According to r2SCAN, a silver substitutional on aluminum in 2H-aluminum nitride (defect charge of -2) has an off-centre shift of silver relative to the lattice site of 0.14 Å.
At the r2SCAN level, a silver substitutional on aluminum in α-alumina [R-3c] (charge state -2, Ag relaxed off-center) shows an off-centre shift of silver relative to the lattice site of 0.52 Å.